Computed values

Compound & Space group & Functional & Result \\
\hline
YCrTiO5 & Pbam & r2SCAN+U & mean Bader basin volume (Y) 12.4 Å³; mean Bader basin volume (Cr) 7.4 Å³; mean Bader basin volume (Ti) 7.5 Å³; mean Bader basin volume (O) 12.7 Å³ \\
ScMn$_{2}$GeC & #63 & DFT-r2SCAN & mean Bader basin volume (Sc) 10.4 Å³; mean Bader basin volume (Mn) 12.5 Å³; mean Bader basin volume (Ge) 19.3 Å³; mean Bader basin volume (C) 14.2 Å³ \\
SrPt$_{2}$InSn & #11 & DFT-r2SCAN & mean Bader basin volume (Sr) 19.2 Å³; mean Bader basin volume (Pt) 27.7 Å³; mean Bader basin volume (In) 21.2 Å³; mean Bader basin volume (Sn) 20.8 Å³ \\
HgReO4Cl & C2/m & r2SCAN+rVV10 & mean Bader basin volume (Hg) 21.3 Å³; mean Bader basin volume (Re) 11.6 Å³; mean Bader basin volume (O) 16.4 Å³; mean Bader basin volume (Cl) 31.6 Å³ \\
RbCaTiF$_{6}$ & #74 & r2SCAN+U & mean Bader basin volume (Rb) 27.2 Å³; mean Bader basin volume (Ca) 11.9 Å³; mean Bader basin volume (Ti) 8.3 Å³; mean Bader basin volume (F) 15.9 Å³ \\
Cs$_{3}$CaGe$_{2}$Cl$_{9}$ & #164 & r2SCAN+rVV10 & mean Bader basin volume (Cs) 38.0 Å³; mean Bader basin volume (Ca) 12.6 Å³; mean Bader basin volume (Ge) 15.6 Å³; mean Bader basin volume (Cl) 31.9 Å³ \\
Fr3TiCl6 & C2/c & r2SCAN+U+rVV10 & mean Bader basin volume (Fr) 42.3 Å³; mean Bader basin volume (Ti) 9.6 Å³; mean Bader basin volume (Cl) 32.8 Å³ \\
LaPtAuSn$_{2}$ & #11 & DFT-r2SCAN & mean Bader basin volume (La) 23.6 Å³; mean Bader basin volume (Pt) 26.7 Å³; mean Bader basin volume (Au) 25.0 Å³; mean Bader basin volume (Sn) 20.9 Å³ \\
Ba$_{8}$Ni$_{2}$Cu & #12 & DFT-r2SCAN & mean Bader basin volume (Ba) 49.6 Å³; mean Bader basin volume (Ni) 40.5 Å³; mean Bader basin volume (Cu) 48.6 Å³ \\
FePO4 & P-1 & r2SCAN+U & mean Bader basin volume (Fe) 8.8 Å³; mean Bader basin volume (P) 2.8 Å³; mean Bader basin volume (O) 15.8 Å³ \\
Ba$_{2}$SrPd$_{9}$ & #166 & DFT-r2SCAN & mean Bader basin volume (Ba) 22.9 Å³; mean Bader basin volume (Sr) 18.2 Å³; mean Bader basin volume (Pd) 19.6 Å³ \\
LaHgGe & C2/m & DFT-r2SCAN & mean Bader basin volume (La) 23.8 Å³; mean Bader basin volume (Hg) 28.9 Å³; mean Bader basin volume (Ge) 25.2 Å³ \\